First-principles data

Rh(hfac)(CO)2/NH3/H2 thermal ALD process for Rh on Rh(111), doses: 10 Pa for 2 s then 100 Pa for 10 s then 100 Pa for 10 s, with 5 s purges, hfac: hexafluoroacetylacetonate by a mean-field microkinetic model on rev-vdW-DF2 (worse than guessing on published processes) (remark: this model missed its lab check; the model has no sink for the precursor's carbon, so any that stays limits growth; no sign that the precursor is stable; the precursor may go on decomposing, so the real window may end far lower; the film may be impure) => highest temperature of the ALD window, scanned from 50 to 400 °C 400 °C
thermal ALD of Mo on Mo(110) from Mo(PhMe)2, then O2, then NH3, doses: 10 Pa for 2 s then 100 Pa for 10 s then 100 Pa for 10 s, with 5 s purges by a mean-field microkinetic model on optB88-vdW//rev-vdW-DF2 (worse than guessing on published processes) (remark: this model missed its lab check; depends on steps whose barriers are unknown; the model has no sink for the precursor's carbon, so any that stays limits growth; no sign that the precursor is stable; saturation is unsure, as dense layers rebuild the surface) => highest temperature of the ALD window, scanned from 50 to 400 °C 400 °C
Ru growth on Ru(0001) by thermal ALD, half-cycle A: Ru(chd)(CO)3, half-cycle B: O3, doses: 10 Pa for 2 s then 100 Pa for 10 s, with 5 s purges, chd: 1,3-cyclohexadiene by a mean-field microkinetic model on optB88-vdW//rev-vdW-DF2 (worse than guessing on published processes) (remark: this model missed its lab check; the model has no sink for the precursor's carbon, so any that stays limits growth; no sign that the precursor is stable) => highest temperature of the ALD window, scanned from 50 to 400 °C 75 °C
thermal ALD of RhSi on Si-terminated MnP-type RhSi(011) (axes b < a < c) from Rh(CH2CHCH2)(CO)2, then SiH3N(CH3)2, doses: 10 Pa for 2 s then 100 Pa for 10 s, with 5 s purges by a mean-field microkinetic model on rev-vdW-DF2 (worse than guessing on published processes) (remark: this model missed its lab check; growth from the precursor alone may be false; the model has no sink for the precursor's carbon, so any that stays limits growth; no sign that the precursor is stable; rests on which adsorbates are assumed to crowd each other; the precursor may go on decomposing, so the real window may end far lower; the film may be impure; a dose's limit may be the assumed depth at some temperatures) => highest temperature of the ALD window, scanned from 50 to 400 °C 325 °C
thermal ALD of Ir on Ir(111) from IrCl(CO)3, then chd, doses: 10 Pa for 2 s then 100 Pa for 10 s, with 5 s purges, chd: 1,3-cyclohexadiene by a mean-field microkinetic model on r²SCAN+rVV10//rev-vdW-DF2 (worse than guessing on published processes) (remark: this model missed its lab check; the model has no sink for the precursor's carbon, so any that stays limits growth; no sign that the precursor is stable; near this end, may be a numerical spike) => highest temperature of the ALD window, scanned from 50 to 400 °C 125 °C
Pt(CH2CHCH2)2–purge–Si3H8–purge sequence for thermal ALD of PtSi on the Si-terminated PtSi(011) substrate (lattice constants b < a < c), doses: 10 Pa for 2 s then 100 Pa for 10 s, with 5 s purges by a mean-field microkinetic model on rev-vdW-DF2 (worse than guessing on published processes) (remark: this model missed its lab check; growth from the precursor alone may be false; the model has no sink for the precursor's carbon, so any that stays limits growth; no sign that the precursor is stable; saturation is unsure, as dense layers rebuild the surface; rests on which adsorbates are assumed to crowd each other; the precursor may go on decomposing, so the real window may end far lower; the film may be impure) => highest temperature of the ALD window, scanned from 50 to 400 °C 100 °C